DFT results

Formula, Space group, Method, Remark, Result
monoclinic Tl2InH3F6, C2/m, N12, doubtful: it includes the strain energy of another functional's geometry, energy of mixing from TlHF2 and InHF2 in the R-3m structure -0.106 meV/atom
tetragonal CoNi2Ga, P4/mmm, HSEsol, without LO-TO splitting, highest zone-center phonon 287 cm⁻¹